Simulation summary

Within PBEsol+SOC, the (110) surface of Co4Ni3 [Immm] (4.0 Å film) is found to have a work function of 5.1 eV.
Within optB88-vdW, the (010) surface of Y₂IrSi [Amm2] (4.1 Å thick film) is found to have a work function of 2.3 eV.
Within DFT-LDA, the (10-10) surface of Mg₃ZnAl₃Ge₂ [P-62m] (11.7 Å thick film) is found to have a work function of 3.6 eV.
Within r2SCAN+SOC, the (100) surface of TaZn₈ [I4/mmm] (12.3 Å thick film) is found to have a work function of 4.3 eV.
Within hybrid DFT (HSE06), the (100) surface of HfPd₂Cu [I4/mmm] (7.9 Å thick film) is found to have a work function of 4.1 eV.
Within DFT (r2SCAN), the (101) surface of MoCo₃Al₂ [P4/mmm] (13.1 Å thick film) is found to have a work function of 4.1 eV.
Within hybrid DFT (HSE06), the (110) surface of MoRh₄Pt₄ [I4/mmm] (11.5 Å thick film) is found to have a work function of 5.1 eV.
The (100) surface of YAu₃Ga₂ [C2/m] (7.6 Å thick film) was studied in DFT (r2SCAN), where its work function equals 4.5 eV.
Within DFT (r2SCAN), the (010) surface of ZrNb₂C₃ [Immm] (6.8 Å thick film) is found to have a work function of 3.3 eV.
The (10-10) surface of Ti₂Co₃Ga [P-3m1] (3.5 Å thick film) was studied in DFT (PBEsol), where its work function equals 4.1 eV.
The (101) surface of Ti5ZnSb2 [I4/mcm] (11.4 Å film) was studied in DFT (PBEsol), where its work function equals 3.8 eV.
Within vdW-DF2, the (10-10) surface of TiCoAl [P63/mmc] (7.2 Å film) is found to have a work function of 3.1 eV.